Simulation summary

| compound | space group | functional | result |
|---|---|---|---|
| Sr$_{2}$NiSbO$_{6}$ | I4/m | r²SCAN+U | E above hull 37 meV per atom; density 6.17 g/cc; ΔE$_{f}$ with SOC -2.203 eV per atom |
| IrBrCl6 | C2/c | r²SCAN+rVV10 | number of 5d electrons per iridium atom in filled states 6.9; VBM-referenced center of mass of the occupied Ir 5d partial DOS -3.89 eV; number of 4p electrons per bromine atom in filled states 4.8; VBM-referenced center of mass of the occupied Br 4p partial DOS -2.16 eV; number of 3p electrons per chlorine atom in filled states 5.2; VBM-referenced center of mass of the occupied Cl 3p partial DOS -2.58 eV |
| Na$_{4}$CoBr$_{6}$ | Cc | r²SCAN+U+rVV10 | EFG V$_{zz}$ (Co) -0.94 ×10²¹ V/m²; cobalt electric field gradient (EFG) asymmetry parameter 0.34; magnitude of C$_{Q}$(Co) 9.52 MHz; highest Co NQR frequency 2.02 MHz |
| Lu(OH)Se | P21/m | r2SCAN | ratio of bulk modulus to shear modulus 2.23; longitudinal speed of sound 4.03 km/s; shear wave velocity 2.13 km/s; v$_{m}$ 2.39 km/s; T$_{D}$ 283 K; minimum lattice thermal conductivity 0.73 W m⁻¹ K⁻¹ |